Computed values

fluorinated m-ZrO2(-111), F areal density 18.0 × 10¹⁴ cm⁻², reaction Zr(CO)* + 4 F* → Zr vacancy + ZrF4(CO)(g) at a top Zr atom (originally bonded to already come out onto the surface, 6.4 Å from its site, and has 6 F), 1.33 nm² cell of a rebuilt version of the surface by HSE06-D3(BJ)//r²SCAN+rVV10 (remark: not checked against measurements; a state may be metastable; the surface has many rebuilt forms, and lower ones may exist; the surface is metastable, as it has a lower form) → desorption energy of the volatile etch product 2.67 eV
unmodified (10-10) surface of B4-type (wurtzite) ZnO, reaction ZnCl2(PEt3)* + 2 H* (on O) → Zn vacancy holding 2 H + ZnCl2(PEt3)(g) at a top Zn atom (originally bonded to 3 O), surface unit cell of 1.34 nm² by ωB97M-V//r²SCAN+rVV10 (remark: not checked against measurements; a state may be metastable) → desorption energy of the volatile etch product 3.57 eV
(0001) surface of LaF3, reaction La(TMEDA)* + 3 F* → La vacancy + LaF3(TMEDA)(g) (TMEDA = tetramethylethylenediamine) at a top La atom (originally bonded to 9 F), surface unit cell of 1.33 nm² by HSE06-D3(BJ)//r²SCAN+rVV10 (remark: not checked against measurements) → desorption energy of the volatile etch product 5.52 eV
bare NiO(100), reaction Ni(hfac)2* + 2 H* (on O) → Ni vacancy holding 2 H + Ni(hfac)2(g) at a top Ni atom (originally bonded to 5 O), 1.38 nm² cell by RPBE//r²SCAN+rVV10 (remark: not checked against measurements; a structure isn't fully relaxed; another spin state is close in energy; crowded by its periodic images) → desorption energy of the volatile etch product -1.09 eV
fluorinated In2O3(111) surface of the bixbyite phase at a F coverage of 3.4 nm⁻², reaction InI* + 2 F* → In vacancy + InF2I(g) at a top In atom (originally bonded to 3 O and 3 F), surface unit cell of 1.78 nm² by ωB97M-V//r²SCAN+rVV10 (remark: not checked against measurements) → desorption energy of the volatile etch product 6.28 eV
beta-ZrF4 (100), reaction Zr(C2H5)* + 3 F* → Zr vacancy + ZrF3(C2H5)(g) at a top Zr atom (originally bonded to 6 F), surface unit cell of 1.54 nm² by ωB97M-V//r²SCAN+rVV10 (remark: not checked against measurements) → desorption energy of the volatile etch product 3.80 eV
fluorinated β-Ga2O3(010) with 11.6 F/nm², reaction Ga(OH)* + 2 F* → Ga vacancy + GaF2(OH)(g) at a top Ga atom (originally bonded to 3 F and 2 O), surface unit cell of 1.37 nm² by r²SCAN+rVV10 (remark: not checked against measurements; the surface is metastable, as it has a lower form) → desorption energy of the volatile etch product 5.22 eV
α-AlF3(01-12) at its fivefold site, reaction AlI3* → Al vacancy + AlI3(g) at a top Al atom (originally bonded to 5 F), 1.92 nm² cell by HSE06-D3(BJ)//r²SCAN+rVV10 (remark: not checked against measurements; a state may be metastable) → desorption energy of the volatile etch product 2.56 eV
fluorinated α-Al2O3(0001), with 10.2 F per nm², reaction AlH* + 2 F* → Al vacancy + AlHF2(g) at a top Al atom (originally bonded to 3 F and 3 O), in a rebuilt form of the surface, 1.37 nm² cell by RPBE//r²SCAN+rVV10 (remark: not checked against measurements; a state may be metastable; the starting site has a lower form; the surface has many rebuilt forms, and lower ones may exist) → desorption energy of the volatile etch product 2.74 eV
(001) surface of SnF4, reaction Sn(hfac)2* + 2 F* → Sn vacancy + SnF2(hfac)2(g) at a top Sn atom (originally bonded to 6 F), surface unit cell of 1.65 nm² by RPBE//r²SCAN+rVV10 (remark: not checked against measurements) → desorption energy of the volatile etch product -0.01 eV
(100) surface of β-ZrF4 with one ZrF4 unit added, reaction Zr(py)2* + 4 F* → ZrF4(py)2(g) (py = pyridine) at the added Zr atom (originally bonded to 6 F), surface unit cell of 1.54 nm² by RPBE//r²SCAN+rVV10 (remark: not checked against measurements; a state may be metastable; crowded by its periodic images) → desorption energy of the volatile etch product 0.07 eV
(001) surface of CuCl2, reaction Cu(HCOO)2* → Cu vacancy + Cu(HCOO)2(g) at a top Cu atom (originally bonded to 4 Cl), surface unit cell of 1.67 nm² by rev-vdW-DF2//r²SCAN+rVV10 (remark: not checked against measurements; a lower magnetic state may exist; a state may be metastable; its electronic state is in doubt) → desorption energy of the volatile etch product 1.98 eV
GaF3 in amorphous form, reaction Ga(hfac)3* → Ga vacancy + Ga(hfac)3(g) at a top Ga atom (originally bonded to 5 F), surface unit cell of 1.39 nm² by HSE06-D3(BJ)//r²SCAN+rVV10 (remark: not checked against measurements; a state may be metastable; crowded by its periodic images; one site of one small amorphous model) → desorption energy of the volatile etch product 0.74 eV
(10-14) surface of MgCl2, reaction MgH* + Cl* → Mg vacancy + MgHCl(g) at a top Mg atom (originally bonded to 5 Cl), surface unit cell of 1.56 nm² by rev-vdW-DF2//r²SCAN+rVV10 (remark: not checked against measurements) → desorption energy of the volatile etch product 2.69 eV
chlorinated monoclinic HfO2(-111), with 9.2 Cl per nm², reaction HfI2* + 2 Cl* → Hf vacancy + HfCl2I2(g) at a top Hf atom (originally bonded to 4 O and 3 Cl), 1.31 nm² cell by HSE06-D3(BJ)//r²SCAN+rVV10 (remark: not checked against measurements; includes the strain of a crowded layer; may include a rearrangement of the surface) → desorption energy of the volatile etch product 1.89 eV
NiCl2(10-14), reaction Ni(dmpe)* + 2 Cl* → Ni vacancy + NiCl2(dmpe)(g) (dmpe = 1,2-bis(dimethylphosphino)ethane) at a top Ni atom (originally bonded to 5 Cl), 1.44 nm² cell by r²SCAN+rVV10 (remark: not checked against measurements; another spin state is close in energy) → desorption energy of the volatile etch product 3.04 eV